First-principles data

Formula  Case  Theory  Remark  Result
La2Hf2O7 glass  reaction La-O + H2O → La-OH + H-O of one molecule with one La-O bond, a single bond of length 2.42 Å selected for low TS energy, target La bound to 6 O, departing O bound to 1 Hf plus 2 La at 104° and 131° from the bond  rev-vdW-DF2 on r2SCAN+rVV10 geometries  barely checked against measurements; a learned potential made the glass; other bonds change too; probably about 0.2 eV too low, to judge by coupled cluster on molecules; the search is unsure in glasses with a metal; the attacked bond doesn't fully break; the energy may include a settling of the glass  energy of the activated complex relative to the free gas and the bare glass -0.75 eV
amorphous Y2Si2O7  reaction Si-O + HF → Si-F + H-O of one molecule with one Si-O bond, lowest found in a search over such bonds  PBE0-D3(BJ) on r2SCAN+rVV10 geometries  barely checked against measurements; a learned potential made the glass; probably about 0.2 eV too low, to judge by coupled cluster on molecules; the search is unsure in glasses with a metal; the molecule may have easier ways to react; the attacked bond doesn't fully break  energy of the activated complex relative to the free gas and the bare glass 0.10 eV
amorphous SiO2 with one OH group to six Si (modelled as Si36O75H6)  reaction Si-O + H2S → Si-SH + H-O of one molecule with one Si-O bond, at one 1.59 Å bond picked as typical, with the attacked Si bonded to 4 O, and the leaving O to 2 Si at an angle of 172° to the bond  r2SCAN+rVV10  barely checked against measurements; the glass is a bond-switching model; probably about 0.2 eV too low, to judge by coupled cluster on molecules; the attacked bond doesn't fully break  energy of the activated complex relative to the free gas and the bare glass 2.21 eV; activation energy relative to the molecule's lowest-energy state next to the bond 1.97 eV
organosilicate glass (SiCOH) with one methyl group to each Si (modelled as Si22C22O33H66)  reaction Si-O + CH3OH → Si-OCH3 + H-O of one molecule with one Si-O bond, at one 1.63 Å bond picked for a low product, with the attacked Si bonded to 4 O, and the leaving O to 2 Si at an angle of 128° to the bond  r2SCAN on r2SCAN+rVV10 geometries  barely checked against measurements; the glass is a bond-switching model; probably about 0.2 eV too low, to judge by coupled cluster on molecules  energy of the activated complex relative to the free gas and the bare glass 2.00 eV; activation energy relative to the molecule's lowest-energy state next to the bond 1.75 eV